Within harmonic transition-state theory on optB88-vdW//rev-vdW-DF2, the reaction Rh(CH2CHCHCH2)(Cp)* → Rh(CH2CHCHCH2)* + (Cp)* on Rh(111) (remark: the same calculation in rev-vdW-DF2 missed its lab check on barriers; the saddle has no imaginary mode on a rigid slab) is found to have a log10(kf/s⁻¹) at 200 °C of 12.5, a log10(kf/s⁻¹) at 300 °C of 12.5, a log10(kf/s⁻¹) at 400 °C of 12.4, a lg(k_rev/s⁻¹) at 300 °C, site-normalised, unit coverages of 7.5 and a log10 of the reactive uptake coefficient per gas-surface collision at T = 300 °C of 0.0.
The point defect Mo(Ga) in α-GaN (orientation-averaged, defect charge +1, spin moment 2 μB, neglecting scattering by free electrons and holes) was studied in HSE06 (partly with r2SCAN force constants) + T-matrix and Boltzmann transport (remark: the same calculation in r2SCAN missed its lab check on dopants that give free carriers; the defect's scattering is probably a little low; leaves out scattering by the defect's spin or reorientation; from a small supercell, whose images affect the defect strongly), where its critical defect density nc for a 10% loss of lattice thermal conductivity (LTC) at room temperature equals 1.1e+19 per cm³ and its critical defect density nc for a 50% loss of lattice thermal conductivity (LTC) at room temperature equals 1.8e+20 per cm³.
the gas-phase reaction TiCpH3 → TiCpH2 + H was studied in a collision-limit estimate on ωB97M(2)//PBE0-D3(BJ) (remark: not checked against measurements), where its log10 of the upper-bound first-order rate constant (s⁻¹) in the high-pressure limit at 200 °C equals -8.2, its log10 of the upper-bound first-order rate constant (s⁻¹) in the high-pressure limit at 300 °C equals -3.7 and its log10 of the upper-bound first-order rate constant (s⁻¹) in the high-pressure limit at 400 °C equals -0.4.
Within CCSD(T)//ωB97X-D3(BJ), the gas-phase dissociative ionization e⁻ + Si2H3 → SiH2Si + H⁺ + 2 e⁻ (parent molecule: disilenyl radical) (remark: not checked against measurements) is found to have a thermodynamic threshold (T = 0 K) of 16.26 eV.
the elementary step AlH2* + * → AlH* + H* on Al3Ti(110) with Al termination was studied in rev-vdW-DF2 (remark: this method puts whole depositions too far uphill), where its reaction energy for separately adsorbed reactants and products equals 0.04 eV.
Al(CH3CH(CH2)CH3)I2 adsorbed on Al-terminated θ-CuAl2(001) was studied in optB88-vdW//rev-vdW-DF2 (remark: the same calculation in rev-vdW-DF2 missed its lab check), where its E_ads (negative if bound) equals -2.24 eV and its formation energy ΔEf with respect to solid aluminum and gaseous CH4, HI and H2 equals -1.86 eV.
Within ωB97M-V//ωB97X-D3(BJ), the gas-phase dissociation MoO2Et⁻ (rearranged) → MoO2 + C2H5⁻ (remark: not checked against measurements) is found to have a dissociation energy (T = 0 K) of 6.07 eV.
Within LAK on r2SCAN geometries, P63mc 4H-SiC with 0.781% substitution of Si by As (3.8×10²⁰ cm⁻³) (ordered neutral k-site dopants, 4 C neighbors, undoped-host lattice (r2SCAN), site sym. 3m, w/o SOC) (remark: the same calculation in HSE06 missed its lab check; another form is close in energy, and other methods may prefer it; the Fermi level is uncertain) is found to have an EF − EV of 3.176 eV.
Within r2SCAN meta-GGA, a H(i)-V(S) pair in 2H-WS2 (P6_3/mmc) (2H polytype, at the measured lattice, charge +1, C3v symmetry, local vibrational mode: the 2nd highest of 2, 2-fold degenerate) is found to have a harmonic wavenumber ν̃ of 828 cm⁻¹, a harmonic vibrational wavenumber (fewer displacements, as in the comparison of functionals) of 834 cm⁻¹ and a harmonic frequency with the defect's H replaced by D of 587 cm⁻¹.
SnO2:Nb (P42/mnm, 4.17% of the Sn sublattice, [Nb] = 1.1×10²¹ cm⁻³) (periodic neutral impurities, r2SCAN lattice of the undoped host, spin-orbit coupling neglected) was studied in TASK on r2SCAN geometries (remark: not checked against measurements; dopant states pin the Fermi level, so the carrier count is an estimate), where its total magnetic moment per dopant equals 0.91 μB, its local magnetization on Nb equals 0.73 μB and its local magnetic moment on the neighbors of Nb equals -0.13 μB.
A Zn atom (bonded to 4 O at 1.92 to 2.08 Å) in amorphous In-Ga-Zn oxide (In:Ga:Zn = 5:1:6) (defect-free, quenched sample 2) was studied in r2SCAN with semicore states (remark: such values missed their lab check; a learned potential made the glass), where its ⁶⁷Zn quadrupole coupling constant (C_Q) equals -23.0 MHz.
Within PBEsol on HSE06 geometries, the point defect V(Al) in sapphire (Al2O3) (charge 0, spin 3/2, about C3 symmetry, nucleus: Al with 6 O at 1.82 to 1.98 Å, 1.93 Å from the atom with the most spin, mean of 3 alike) (remark: the ground state is unsure) is found to have a quadrupole coupling constant CQ(²⁷Al) of 3.22 MHz and a ∫(ρ↑ − ρ↓) dV over the atom's Voronoi cell of -0.003 electrons.
Within rev-vdW-DF2, the reaction Pt(acac)* → Pt(CH3C(O)CHC(CH2)O)* + H* on Si-terminated PtSi(011) (axes b < a < c) (acac: acetylacetonate) (remark: this method missed its lab check; the barrier may be too low, as DFT didn't follow the whole path) is found to have an activation barrier relative to the adsorbed reactant of 1.06 eV.
a Si dangling bond with three C neighbors and an added H atom near the 4H-SiC(11-20)/SiO2 interface (interface 2, depth 0.8 Å on the 4H-SiC side) was studied in HSE06 hybrid DFT (remark: one site in one model; shallow levels aren't counted; a lower structure may be missing), where its q (stable for all EF in the 4H-SiC gap) equals 0.00 e.
The point defect Si(Al) in wurtzite AlN (P6_3mc) (charge +1, atom: Al with 4 N at 1.87 to 1.95 Å, 3.1 Å from the defect) was studied in r2SCAN meta-GGA, where its ground-state Bader charge of Al equals 2.40 e and its change in Al Bader charge relative to the perfect crystal equals 0.00 e.
Within HSE06 (relaxed in HSE06), substitutional N at the O site in amorphous InGaZnO4 (on a host O site, original nearest neighbours Ga (1.89 Å), Ga (1.89 Å) and In (2.20 Å)) (remark: a learned potential made the glass; not checked against measurements, and a related check on crystals missed; one site in one model) is found to have an effective U of the defect of 0.08 eV.
gaseous GeMe2Cl2 (name: dichlorodimethylgermane) was studied in binary-encounter-Bethe (BEB) theory on Hartree-Fock orbitals with an ωB97M-V threshold (remark: not checked against measurements), where its Maxwell-averaged electron ionisation rate coefficient ⟨σv⟩ at Te = 2 eV equals 2.2e-16 m³/s, its Maxwell-averaged electron ionisation rate coefficient ⟨σv⟩ at Te = 3 eV equals 2.2e-15 m³/s, its Maxwell-averaged electron ionisation rate coefficient ⟨σv⟩ at Te = 5 eV equals 1.7e-14 m³/s and its Maxwell-averaged electron ionisation rate coefficient ⟨σv⟩ at Te = 10 eV equals 9.8e-14 m³/s.
Within optB88-vdW//rev-vdW-DF2, Al(CH3CH(CH2)CH3)3Cl/NiAl(110) (Al/Ni termination) (remark: the same calculation in rev-vdW-DF2 missed its lab check) is found to have a formation energy ΔEf with respect to solid aluminum and gaseous CH4, HCl and H2 of 5.03 eV.
Within DFT (PBEsol), rutile TiO2 with 2 Al_Ti and 1 V_O per 16-f.u. cell (lowest-energy arrangement considered, +1% biaxial epitaxial strain, (001) film, space group Cm, No. 8, ideal rutile axes ordered a ≤ b) (remark: not checked against measurements; the rutile cell can't hold a distortion that may lower it; functionals disagree on whether it's polar; the cell is polar, so this may be a frozen ferroelectric's response; undoped rutile TiO2 comes out much too soft; includes local shifts around the defects) is found to have a P_ionic from formal oxidation states of 11.8 μC cm⁻².
An O(i)-Si(Hf) pair in m-HfO2 (charge -1, spin 1/2, about C1 symmetry, nucleus: Hf with 8 O at 2.06 to 2.37 Å, 2.16 Å from the atom with the most spin) was studied in HSE06 hybrid DFT (remark: this charge is never the stable one; the isotropic part lacks core polarization), where its hafnium-177 hyperfine interaction tensor eigenvalue closest to zero equals -18.0 MHz, its intermediate-magnitude principal value of the ¹⁷⁷Hf hyperfine tensor equals -18.3 MHz and its ¹⁷⁷Hf HFC principal value Aii (greatest in magnitude) equals -19.8 MHz.
an individual Rh atom on the (100) surface of Cu was studied in DFT (PBEsol) (remark: the same calculation in r2SCAN+rVV10 missed its lab check on metal adatoms), where its adsorption energy relative to the free atom (negative = bound) equals -4.863 eV.
Within DFT (PBEsol), the band of the scissor of NH2 bonded to Si (6 modes per cell) at the reacting site after the step N-MoF5* + NH3 → N-MoF4(NH2)* + HF (earlier: MoF6 binds at N-H and loses F as HF; one surface proton had also moved) on β-Si3N4(0001) surface terminated with 6.0 NH2 and 6.0 NH per nm² (1.5 nm² per periodic cell) (remark: such values missed their lab check in r2SCAN+rVV10; the product may have lower forms) is found to have an ω_harm (intensity-weighted mean) of 1499 cm⁻¹.
Within optB88-vdW//rev-vdW-DF2, hexagonal Hf5Si3 (P6_3/mcm) is found to have a harmonic formation enthalpy at 298 K of -0.673 eV per atom.
Within r2SCAN-D4/SMD//B3LYP-D4 with no outer waters, the aqueous conversion of [Co(OH)(H2O)5]²⁺ (octahedral, singlet) to [Co(OH)(H2O)5]²⁺ (octahedral, quintet) (remark: not checked against measurements) is found to have a change in standard Gibbs free energy at 25 °C of -0.8 kJ mol⁻¹.
Within r2SCAN meta-GGA, the point defect V(O) in hexagonal GeO2 (charge state +2) (remark: such values missed their lab check) is found to have an initial-state O 1s core-level shift ΔEB with respect to the perfect crystal for the atom at 2.2 Å from the defect centre of 1.53 eV, an initial-state O 1s core-level shift ΔEB with respect to the perfect crystal for the atom at 2.6 Å from the defect centre of 1.27 eV, an initial-state Ge 2p core-level shift ΔEB with respect to the perfect crystal for the atom at 2.7 Å from the defect centre of 1.88 eV, an initial-state O 1s core-level shift ΔEB with respect to the perfect crystal for the atom at 2.8 Å from the defect centre of 1.36 eV, an initial-state Ge 2p core-level shift ΔEB with respect to the perfect crystal for the atom at 2.8 Å from the defect centre of 1.67 eV and an initial-state O 1s ΔBE referenced to the defect-free host (1 atom, distance to defect center 3.1 Å, algebraic minimum over 2 nonequivalent sites at that distance) of 1.19 eV.
Within r2SCAN-D4//PBE0-D3(BJ), the gas-phase reaction GaCl2(NHiPr) → GaHCl2 + HN=CMe2 (remark: not checked against measurements) is found to have a ΔH_rxn at 298 K of 114.3 kJ mol⁻¹.
Ca-Hf co-doped wurtzite AlN with 25% Ca and 25% Hf on the cation sites (no applied stress, one SQS realization with cell contents Al24Ca12Hf12N48) was studied in HSE06 hybrid DFT (remark: the same calculation in r2SCAN+rVV10 missed its lab check), where its ε∞ perpendicular to c equals 4.90 and its optical dielectric constant along the c-axis equals 5.10.
a wurtzite Al0.67Sc0.33N(0001) film sandwiched between Ti-terminated TiC(111) electrodes under short-circuit conditions (monodomain ordered-alloy ferroelectric (zigzag minority-cation chains) 8 cation layers thick, B1 TiC constrained to its in-plane lattice, abrupt interfaces) was studied in r2SCAN+rVV10 (remark: not checked against measurements; the electrode is strained by up to 7.1%; a band edge is near the Fermi level in r2SCAN+rVV10, so carriers may spill into the film), where its out-of-plane electric field Ez inside the film (negative if antiparallel to P) equals -2.7 MV/cm.
hexagonal SnMg3 (P6_3/mmc) (crystal structure from r2SCAN) was studied in HSE06 + Boltzmann transport with a constant mean free path (remark: not checked against measurements), where its transverse ordinary magnetoresistance Δρ/ρ0 (three-axis mean, B × mean free path = 100 T·nm) equals 2.9 %, its transverse ordinary magnetoresistance Δρ/ρ0 (three-axis mean, B × mean free path = 1000 T·nm) equals 78 %, its longitudinal orbital MR (three-axis average, field × mean free path = 100 T nm) equals 1.4 % and its longitudinal orbital MR (three-axis average, field × mean free path = 1000 T nm) equals 25 %.
Within rev-vdW-DF2, the splitting of surface-bound BOC(CH3)(CHC(CH3)(O)) into surface-bound acac and one B adatom on the (110) face of Mo (acac: acetylacetonate) (remark: not checked against measurements) is found to have a reaction energy for separately adsorbed reactants and products of -0.26 eV.
Within ωB97M-V without VV10//ωB97X-D3(BJ), gaseous MoOS (name: oxosulfidomolybdenum) (remark: not checked against measurements) is found to have a mean static electronic polarizability volume α′ of 10.6 Å3.
Within harmonic transition-state theory on RPBE//rev-vdW-DF2, CCN* dissociation to C2* + N* at the (10-15) surface of ruthenium is found to have a log10(kf/s⁻¹) at 200 °C of -3.1, a log10(kf/s⁻¹) at 300 °C of -0.3, a log10(kf/s⁻¹) at 400 °C of 1.6 and a lg(k_rev/s⁻¹) at 300 °C, site-normalised, unit coverages of -7.8.